Q: What does r2SCAN give for TaBi2PO10 (Fmmm, orthorhombic) (8 GPa)?
A: The density of states within about 0.4 eV of the Fermi level is 0.237 states/eV per atom.

Task: estimate the MS1 result for VCr2InB4 (Pmmm).
Answer: density of states within about 0.2 eV of the Fermi level 0.482 states/eV per atom

Task: estimate the r2SCAN result for Pb2Ge5SeTe6 (R3m) (remark: doubtful: it includes the strain energy of another functional's geometry).
Answer: formation energy -0.15 eV/atom

Q: What does r2SCAN give for YCuPb (P63/mmc, hexagonal)?
A: The elastic constant C33 is 83.93 GPa, the elastic constant C44 is 50.62 GPa, the Poisson's ratio (Hill average) is 0.252, the longitudinal speed of sound in a polycrystal is 3.909 km/s, the transverse speed of sound in a polycrystal is 2.252 km/s and the elastic Debye temperature is 263.2 K.

Q: What does HSE06+D3(BJ) give for Mo3SSe5 (Cm) (+1.5% biaxial strain in the (001) plane, other dimensions held)?
A: The computed smallest direct gap is 1.845 eV.

Q: What does HSE06 give for HfZrSi2C4 (P3m1, trigonal) (+1.5% (0001) biaxial strain)?
A: The computed band gap is 1.62 eV.

Task: estimate the SevenNet-l3i5 (machine-learned potential) result for Mo2CoAg (Pmm2, orthorhombic).
Answer: volume 15.0 Å³/atom

Q: What does optB88-vdW give for Ru4CoAu4 (I4/mmm, tetragonal) (-2.4% (100) biaxial strain)?
A: The net magnetic moment is 0.32 μB/atom.

Task: estimate the HSE06 result for Zr3Te2Se (R32, rhombohedral).
Answer: volume 22.4 Å³/atom

Task: estimate the r2SCAN0 result for Bi2Ge3O9 (P63/m, hexagonal) (-3.6% equibiaxial strain in (11-20), other strain components zero).
Answer: computed smallest direct gap 5.493 eV

Task: estimate the PBE+U result for Eu3Nd4Hg3 (P63mc, hexagonal).
Answer: formation energy -0.29 eV/atom

Q: What does PET-OMat-S (machine-learned potential) give for Tl4AsP3S8Se8 (C2, monoclinic)?
A: The shear modulus (Hill average) is 6.76 GPa, the Young's modulus (Hill average) is 16.56 GPa, the Poisson's ratio (Hill average) is 0.225, the longitudinal speed of sound in a polycrystal is 2.094 km/s, the transverse speed of sound in a polycrystal is 1.247 km/s and the elastic Debye temperature is 132.5 K.

Q: What does PET-OMat-S+D3(BJ) (machine-learned potential) give for Ba2Ni3O8 (C2/m, monoclinic) (remark: without LO-TO splitting)?
A: The highest zone-center phonon frequency is 601 cm-1.

Task: estimate the GAM result for Ba2Ag4Sn3P (P-4m2, tetragonal).
Answer: density of states within about 0.2 eV of the Fermi level 0.535 states/eV per atom

Q: What does PBEsol give for Zr3Ga2 (P4/mbm)?
A: The density of states within about 0.2 eV of the Fermi level is 1.053 states/eV per atom.

Task: estimate the r2SCAN result for NaLiSc2S4 (P3m1, trigonal) (8 GPa).
Answer: volume 17.3 Å³/atom